DFT results

Crystal & Space group & System & Theory & Remark & Result \\
\hline
Mo2 Se6 Sn1 & Cm & neutral Mo self-interstitial (Mo$_{\mathrm{i}}$), 27-atom supercell & r²SCAN+rVV10 & - & maximum host-atom displacement Δr$_{max}$ 0.779 angstrom \\
Ga7 Ni3 & Im$\bar{3}$m & neutral Ni-site vacancy (VNi), 40-atom supercell, Ga-rich conditions & HSE06 & doubtful: it includes the strain energy of another functional's geometry & E$_{form}$ 0.4 eV \\
Ag1 Hf1 Pd2 & P4/mmm & neutral H at an interstitial site (H$_{\mathrm{i}}$), 32-atom supercell & r²SCAN+D3(BJ)-ATM+SOC & - & density of states within about 0.4 eV of the Fermi energy 0.337 states/eV per atom \\
stannite Cu$_{2}$ZnGeTe$_{4}$ & - & Co substitutional on Ge (CoGe), site fraction 1/4 & HSE06 & doubtful: it includes the strain energy of another functional's geometry & energy of substitution 0.3 eV \\